{"formula": "Ba2BiTaO6", "sg": "C2/m", "case": "-3% biaxial strain in the (010) plane", "xc": "DFT-r2SCAN", "average volume per atom [Å³/atom]": 15.3}
{"formula": "triclinic C12H4F4Cl2O2", "sg": "P-1, no. 2", "case": "under 2 GPa pressure", "xc": "r2SCAN+D3(BJ)", "average volume per atom [Å³/atom]": 10.9}